Crystal  System  Theory  Remark  Result
Zn adatom on a free-standing 1H-MoSe<sub>2</sub> monolayer with a V_Se2 column vacancy (top and bottom Se of the same column missing)  at the transition state for passing through  r²SCAN+rVV10  -  atom-to-midplane distance of the sheet 0.00 Å; Zn Bader charge -0.16 e; Hirshfeld spin population of Zn, N↑ − N↓ 0.13 μ_B; total spin magnetic moment 2 μ_B; shortest Zn–Mo interatomic distance 2.34 Å; deformation energy of the sheet 3.55 eV
gas-phase reaction GaI2 → GaI + I  -  CCSD(T)//PBE0-D3(BJ)  not checked against measurements  DH_298 (bond dissociation enthalpy) 89.3 kJ/mol